First-principles data

With DFT-r2SCAN, we obtain for the (30-31) face of Ac-Ir-Ga compound AcIr3Ga2 [No. 191] a work function of 3.98 eV.
Calculations on the technetium cadmium arsenide TcCd11As24 [No. 21] with r2SCANh yield a volume of 25.0 Å³/atom.
Calculations on the strontium magnesium palladium oxide Sr7Mg16PdO24 [No. 42] with PBE0 yield a net moment of 0.00 μB/atom.
Calculations on Be8PbSn7As12P4 [No. 1] with r2SCANh yield a volume of 21.6 Å³/atom.
With DFT-r2SCAN, we obtain for BaTe2O6 [No. 63] a density of 6.12 g/cm³, an energy above competing phases of -21 meV/atom and a cohesive energy of 4.30 eV/atom.
Calculations on La2MgMnO6 [R-3] with DFT-r2SCAN yield an energy of formation of -3.21 eV/atom.
Calculations on the calcium antimonide CaSb2 [No. 11] with r2SCAN+rVV10 yield a volume of 28.7 Å³/atom.
Calculations on the silver mercury gallium sulfide AgHg2GaS4 [No. 121] with QSGW yield a theoretical band gap of 1.65 eV.
Calculations on the Fe-Pt-Al compound Fe2Pt3Al [No. 123] with DFT-r2SCAN yield a density of 14.28 g/cm³, an energy above competing phases of 14 meV/atom, a cohesive energy of 5.58 eV/atom and a states at Fermi level of 0.41 per eV per atom.
When CsPrZnTe3 (Cmcm) is measured, the density is 5.379 g/cm³ (orthorhombic, 153 K, calculated from X-ray cell). Calculations on the cesium praseodymium zinc telluride CsPrZnTe3 [No. 63] with DFT-r2SCAN yield a density of 5.12 g/cm³ and an energy above competing phases of -5 meV/atom.
Calculations on the gadolinium cobalt gallium carbide Gd2Co2GaC [No. 71] with DFT-r2SCAN yield a bulk modulus of 113 GPa.
Calculations on the Ba-Pd-Ag compound Ba6Pd2Ag [No. 162] with DFT-r2SCAN yield a shear modulus of 8 GPa and a Young's modulus of 21 GPa.
Calculations on Tl2CaSe2 [R-3m] with G0W0 from r2SCAN (with r2SCAN's spin-orbit coupling added) yield a theoretical least direct gap by G0W0 with spin-orbit coupling of 1.96 eV and a theoretical excess of the least direct gap over the band gap by G0W0 with spin-orbit coupling of 0.31 eV.
With HISS, we obtain for AgGaOS [No. 14] a theoretical band gap by HISS of 2.46 eV and a theoretical excess of the least direct gap over the band gap by HISS of 0.15 eV.
With r2SCANh, we obtain for Sc7Al24SbN32 [No. 35] a theoretical band gap of 0.97 eV.
Calculations on interstitial O in wurtzite InN [P63mc] with DFT-r2SCAN yield a binding energy of one added O atom of -0.82 eV, a volume that one added O atom takes up of 11.3 Å³ and a change of the cell's net moment with one O atom added of 0.00 μB.
With DFT-r2SCAN, we obtain for the (103) face of Ti-Ta-Cu compound TiTaCu [No. 129] a work function of 4.44 eV.
Calculations on the chromium tungsten selenide CrW17Se36 [No. 187] with HSE06+D3 (remark: the magnetic order is undecided) yield a largest atomic moment of 2.16 μB and a magnetisation of 0.00 T.
With DFT-r2SCAN, we obtain for Ba7GeTa32O88 [No. 149] a volume of 13.4 Å³/atom.
Calculations on Y5Tl2Te2 [Cmce] with DFT-r2SCAN yield a shear modulus of 30 GPa and a Young's modulus of 79 GPa.
With DFT-r2SCAN, we obtain for Y5Ag2Si2 [Cmce] an energy of formation of -0.54 eV/atom.
Calculations on the calcium bismuth scandium oxide Ca2BiScO6 [No. 14] with an optimally tuned hybrid (PBE-based, with a spin-orbit correction) yield a theoretical excess of the least direct gap over the band gap, by the optimally tuned hybrid of 0.18 eV.
Calculations on the copper niobium selenide Cu2Nb3Se6 [No. 36] with r2SCAN+rVV10 (remark: with most of the surface rearranged) yield an elongation of the equilibrium shape of 1.08, a flatness of the equilibrium shape of 1.33, a share of the equilibrium shape on its main form of face of 27 %, a mean surface energy of the equilibrium shape of 1.06 J/m², a formation energy of a 5 nm particle of -0.672 eV per atom and a sphericity of the equilibrium shape of 0.93.
With DFT-r2SCAN, we obtain for ordered Hf0.75Zr0.25O2 [No. 1] a shear modulus of 115 GPa and a Young's modulus of 294 GPa.
With r2SCAN+U+rVV10, we obtain for orthorhombic CuGeO3 [No. 51] a largest atomic moment of 0.73 μB, a magnetisation of 0.00 T and a lead of parallel spins over the best other order of -14 meV per magnetic atom.
Calculations on interstitial C in Fe14AlGe [Cmmm] with DFT-r2SCAN yield a binding energy of one added C atom of -0.59 eV, a volume that one added C atom takes up of 5.2 Å³ and a change of the cell's net moment with one C atom added of -0.60 μB.
Calculations on the (331) face of scandium iridium oxide Sc2Ir2O7 [No. 227] with DFT-r2SCAN yield a surface energy of 1.63 J/m2.
Calculations on the zirconium titanium oxide ZrTi2O [No. 65] with DFT-r2SCAN yield a mean surface energy of the equilibrium shape of 2.13 J/m², a share of the equilibrium shape on its main form of face of 22 %, a flatness of the equilibrium shape of 1.01, an elongation of the equilibrium shape of 1.06, a sphericity of the equilibrium shape of 0.95 and a formation energy of a 5 nm particle of -1.310 eV per atom.
With r2SCAN+rVV10, we obtain for the K-Pd-Sn compound K2Pd2Sn [No. 166] a density of 3.69 g/cm³, an energy above competing phases of 35 meV/atom and a cohesive energy of 3.14 eV/atom.
Calculations on Bi2GeO5 [Cmc21] with DFT-r2SCAN yield a depth of the self-trapped hole's level of 1.16 eV and a hole self-trapping energy of 0.378 eV.
With DFT-r2SCAN, we obtain for the (100) face of Fe-Pt compound Fe5Pt [No. 65] a work function of 4.83 eV.
Calculations on La4AuSi5O18 [No. 1] with DFT-r2SCAN yield an energy of formation of -2.94 eV/atom.